LiDyS2 [R-3m] by vdW-DF3-opt2 (remark: 4f moments left out) → magnetic moment 0.0 μB/atom
Co2Mn3F10 [C2/m, #12] by r2SCAN+U → magnetic moment 0.1 μB/atom
Eu2Os2I [P63/mmc, #194] by r2SCAN+rVV10 (remark: the magnetic order is undecided) → magnetic moment 2.8 μB/atom
HoO(OH) [P21/m, #11] by r2SCAN+rVV10 (remark: 4f moments left out) → magnetic moment 0.0 μB/atom